Computed values

| crystal | space group | case | theory | calculated band gap [eV] |
|---|---|---|---|---|
| triclinic Y2O2(SeO3) | P-1, triclinic | - | r2SCAN | 4.48 |
| trigonal KHf2N3 | P-3m1, trigonal | - | r2SCAN | 2.11 |
| orthorhombic BaSc2Te4 | Pnma, orthorhombic | - | HSE06 | 1.04 |
| cubic CoNiBe2 | Fm-3m, cubic | - | r2SCAN | 0.00 |
| orthorhombic lithium metatitanate | Cmc21, orthorhombic | - | DD-r2SCANH | 7.43 |
| Ba2Sr2Mo3O10 | I4/mmm | - | r2SCAN+rVV10 | 0.00 |
| AcIr | Cmcm | - | PBE | 0.00 |
| CdI2-type MgI2 | P-3m1 | - | DD-RSH-CAM with spin-orbit coupling | 5.08 |
| LiNbCl6 | R-3 | - | HSE06 | 3.13 |
| UAl3Si | Cmmm | - | r2SCAN | 0.00 |
| tetragonal Sr2CoO4 | I4/mmm, tetragonal | - | r2SCAN | 0.00 |
| trigonal Cs2LiCoH6 | P-3m1, trigonal | - | HSE06 | 4.43 |
| tetragonal TlZnGaS4 | I-4, tetragonal | - | r2SCAN+rVV10 | 1.49 |
| hexagonal NiGa | P6/mmm, hexagonal | - | r2SCAN | 0.00 |
| tetragonal KLiTe | P4/nmm, tetragonal | - | an optimally tuned hybrid with spin-orbit coupling | 4.17 |
| tetragonal Al4CON2 | I-4, tetragonal | - | HSE06 | 2.98 |
| hexagonal BaAu2 | P6/mmm, hexagonal | - | PBE | 0.00 |
| orthorhombic Na2SnP2 | Pnma, orthorhombic | - | r2SCAN+rVV10 | 0.52 |
| monoclinic Mg2P3Cl | C2/c, monoclinic | - | r2SCAN | 2.05 |
| triclinic AgZnF5 | P-1, triclinic | - | HSE06 | 2.20 |
| monoclinic NbVO5 | P21/c, monoclinic | - | r2SCAN+rVV10 | 2.55 |
| orthorhombic ThCu2As2 | Pnma, orthorhombic | NM calculation | r2SCAN+rVV10 | 0.00 |
| tetragonal Tl2Cu9Se6 | P4/mmm, tetragonal | - | r2SCAN+rVV10 | 0.00 |
| orthorhombic CsSn2O2F5 | Cmmm, orthorhombic | - | r2SCAN+rVV10 | 4.02 |